r2SCAN predicts that Zr5Hg2In (I4/mmm, tetragonal) has a magnetic moment of 0.0 μB per atom.